First-principles data

With binary-encounter-Bethe (BEB) theory on Hartree-Fock orbitals with an ωB97M-V threshold, we obtain for gaseous SiH2(NHMe2) (name: (dimethylamine)dihydridosilicon) (remark: this method missed its lab check) a maximum of the total ionization cross section σ_ion(E) for electron collisions of 12.7 Å². With binary-encounter-Bethe (BEB) theory on Hartree-Fock orbitals with an ωB97M-V threshold, we obtain for gaseous PCl2(SMe) (name: dichloro(methanethiolato)phosphine) (remark: this method missed its lab check) a maximum of the total ionization cross section σ_ion(E) for electron collisions of 15.7 Å². Calculations on gaseous Co(MeCp) (name: (methylcyclopentadienyl)cobalt) with binary-encounter-Bethe (BEB) theory on G0W0 levels//ωB97X-D3(BJ) (remark: not checked against measurements) yield a maximum of the total ionization cross section σ_ion(E) for electron collisions of 20.4 Å² and an energy of the electron-impact ionisation cross-section maximum of 78 eV. With binary-encounter-Bethe (BEB) theory on Hartree-Fock orbitals with an ωB97M-V threshold, we obtain for gaseous InF(OH)2 (name: fluorodihydroxoindium) (remark: this method missed its lab check) a maximum of the total ionization cross section σ_ion(E) for electron collisions of 7.95 Å². Calculations on gaseous InCl3(OH2) (name: aquatrichloroindium) with binary-encounter-Bethe (BEB) theory on G0W0 levels//ωB97X-D3(BJ) (remark: this method missed its lab check) yield a maximum of the total ionization cross section σ_ion(E) for electron collisions of 16.4 Å². With binary-encounter-Bethe (BEB) theory on G0W0 levels//ωB97X-D3(BJ), we obtain for gaseous BMe2(OEt) (name: ethoxydimethylborane) (remark: this method missed its lab check) a maximum of the total ionization cross section σ_ion(E) for electron collisions of 15.8 Å². With binary-encounter-Bethe (BEB) theory on Hartree-Fock orbitals with an ωB97M-V threshold, we obtain for gaseous Sc(NEtMe)2(OH) (name: bis(ethylmethylamido)(hydroxo)scandium) (remark: not checked against measurements) a maximum of the total ionization cross section σ_ion(E) for electron collisions of 26.2 Å² and an energy of the electron-impact ionisation cross-section maximum of 78 eV. Calculations on gaseous Se(OH)(OEt) (name: ethoxo(hydroxo)selenium) with binary-encounter-Bethe (BEB) theory on Hartree-Fock orbitals with an ωB97M-V threshold (remark: this method missed its lab check) yield a maximum of the total ionization cross section σ_ion(E) for electron collisions of 12.1 Å². Calculations on gaseous SiMe(SH) (name: methyl(sulfanyl)silicon) with binary-encounter-Bethe (BEB) theory on G0W0 levels//ωB97X-D3(BJ) (remark: this method missed its lab check) yield a maximum of the total ionization cross section σ_ion(E) for electron collisions of 11.5 Å². With binary-encounter-Bethe (BEB) theory on G0W0 levels//ωB97X-D3(BJ), we obtain for gaseous NiBr(NH2) (name: amidobromonickel) (remark: not checked against measurements) a maximum of the total ionization cross section σ_ion(E) for electron collisions of 10.2 Å² and an energy of the electron-impact ionisation cross-section maximum of 81 eV. Calculations on gaseous TiCl3(dmae) (name: trichloro(2-dimethylaminoethoxo)titanium) with binary-encounter-Bethe (BEB) theory on Hartree-Fock orbitals with an ωB97M-V threshold (remark: not checked against measurements) yield a maximum of the total ionization cross section σ_ion(E) for electron collisions of 24.9 Å² and an energy of the electron-impact ionisation cross-section maximum of 78 eV. Calculations on gaseous Me2S (name: dimethyl sulfide) with binary-encounter-Bethe (BEB) theory on G0W0 levels//ωB97X-D3(BJ) (remark: this method missed its lab check) yield a maximum of the total ionization cross section σ_ion(E) for electron collisions of 10.5 Å².